a mean-field microkinetic model on RPBE//rev-vdW-DF2 (worse than guessing on published processes) run on thermal ALD of ZrAl3 on Al-terminated D023-ZrAl3(110) from Zr(CH3O)(MeCp)2(CH3), then Al(CH3CH(CH2)CH3)3, doses: 10 Pa for 2 s then 100 Pa for 10 s, with 5 s purges (remark: this model missed its lab check; the model has no sink for the precursor's carbon, so any that stays limits growth; no growth of ZrAl3; that may be false, as this functional puts deposition too far uphill) finished: net Al gain per ALD cycle at a substrate temperature of 100 °C = 0.00 atoms/nm², net Zr gain per ALD cycle at a substrate temperature of 100 °C = 0.00 atoms/nm²
a mean-field microkinetic model on rev-vdW-DF2 (worse than guessing on published processes) run on thermal ALD of NiAl on Al/Ni-terminated NiAl(110) from Ni(tmeda)Cl2, then Al(CH3CH(CH2)CH3)3, doses: 10 Pa for 2 s then 100 Pa for 10 s, with 5 s purges, tmeda: tetramethylethylenediamine (remark: this model missed its lab check; the model has no sink for the precursor's carbon, so any that stays limits growth; no growth of NiAl, with solid C favoured; that may be false, as this functional puts deposition too far uphill; not yet steady) finished: net Al gain per ALD cycle at a substrate temperature of 200 °C = 0.022 atoms/nm², net Ni gain per ALD cycle at a substrate temperature of 200 °C = 0.015 atoms/nm²
a mean-field microkinetic model on rev-vdW-DF2 (worse than guessing on published processes) run on thermal ALD of CuAl on Al/Cu-terminated η2-CuAl(001) (axes b < c < a) from Cu(dmap)2, then Al(CH3CH(CH2)CH3)3, doses: 10 Pa for 2 s then 100 Pa for 10 s, with 5 s purges, dmap: 1-dimethylamino-2-propoxide (remark: this model missed its lab check; growth from the precursor alone may be false; the precursor already loosens a ligand as it lands; the model has no sink for the precursor's carbon, so any that stays limits growth; saturation is unsure, as dense layers rebuild the surface; no growth of CuAl; that may be false, as this functional puts deposition too far uphill; the co-reactant alone keeps depositing its own metal) finished: net Al gain per ALD cycle at a substrate temperature of 100 °C = 0.00 atoms/nm², net Cu gain per ALD cycle at a substrate temperature of 100 °C = 0.00 atoms/nm²
a mean-field microkinetic model on rev-vdW-DF2 (worse than guessing on published processes) run on AB-type thermal ALD process for Ni2Al3 on Al-terminated Ni2Al3(10-11) (A = Ni(tmeda)Cl2, B = Al(CH3)3), doses: 10 Pa for 2 s then 100 Pa for 10 s, with 5 s purges, tmeda: tetramethylethylenediamine (remark: this model missed its lab check; the precursor already loosens a ligand as it lands; the model has no sink for the precursor's carbon, so any that stays limits growth; saturation is unsure, as dense layers rebuild the surface; the cycles deposit an excess of the co-reactant's metal, with solid C favoured; the co-reactant alone keeps depositing its own metal) finished: net Al gain per ALD cycle at a substrate temperature of 400 °C = 3.6 atoms/nm², net Ni gain per ALD cycle at a substrate temperature of 400 °C = 0.020 atoms/nm²